* C3H9ClSn [P21/m, no. 11]: optB88-vdW theoretical electronic band gap 4.6 eV
* HfTe2 (hafnium(IV) telluride) [P63mc, no. 186]: HSEsol theoretical electronic band gap 0.0 eV
* Ba3SrZn2O6 [C2, no. 5]: HSE06 theoretical electronic band gap 2.3 eV
* InAl2NP2 [P3m1, no. 156]: HSE06 theoretical electronic band gap 0.0 eV
* Zr6GeP2 [P-62m]: HSE06 theoretical electronic band gap 0.0 eV
* C3H3BrN2O3 [P21/m, no. 11], at 6 GPa: LDA theoretical electronic band gap 2.6 eV
* TiPt8 [I4/mmm], -1% uniaxial strain along [001]: GGA-PBEsol theoretical electronic band gap 0.0 eV
* CoRu5Sn6 [C2/m]: HSE06 theoretical electronic band gap 0.0 eV
* Y2Ni3AlGe4 [P-4m2, no. 115]: HSE06 theoretical electronic band gap 0.0 eV
* Ag2HgSnS2Se2 [P1, no. 1]: r²SCAN (remark: doubtful: the gap is so narrow that the bands may be crossed or inverted) theoretical electronic band gap 0.1 eV
* geikielite (magnesium titanium trioxide) [R-3, no. 148], -1.5% uniaxial strain along [0001]: mBJ theoretical electronic band gap 4.7 eV; vs observed: unstrained MgTiO3 (R-3): band gap = 3.7 eV (298 K)
* Sc3HfN4 [Cmmm, no. 65]: HSE06 theoretical electronic band gap 0.0 eV
* LiCo2Si [Fm-3m, no. 225]: PBEsol+DMFT theoretical electronic band gap 0.0 eV
* Li4MnPd5 [P4/mmm]: GGA-PBEsol (remark: not the ground state) theoretical electronic band gap 0.0 eV
* KHBr2 [I4/mcm, no. 140], +4.5% shear strain between [001] and [100]: HSE06 theoretical electronic band gap 5.6 eV
* C6H8N2O2S [P21/c, no. 14]: HISS theoretical electronic band gap 4.5 eV